Computed values

| Formula | Symmetry | System | Method | Remark | N(E) within ~0.4 eV of EF [states/eV per atom] |
|---|---|---|---|---|---|
| Sc4Pd2NiZn | #166 | - | HISS | - | 0.505 |
| Au3Ag7Sn | #156 | neutral Ag-site vacancy (next to 8 Ag, 2 Au and 1 Sn), 33-site supercell | PBEsol | - | 0.296 |
| L12 TaCo3 | - | Cu substitutional on Co, 1-in-24 replacement | r2SCAN | - | 0.913 |
| HfSe4 | #124 | - | r2SCAN-L | - | 0.122 |
| BaAuIn3 | #107 | neutral native Au interstitial, 25-site supercell | BEEF-vdW | - | 0.402 |
| Nb8Sn3AuC4 | #44 | - | r2SCAN | - | 0.484 |
| Au6CuInSn8 | #164 | Al substitutional on Sn (site 2 of 4), 1-in-24 replacement | HSE06 | doubtful | 0.294 |
| Sc2RhZn | #225 | - | r2SCAN | - | 0.576 |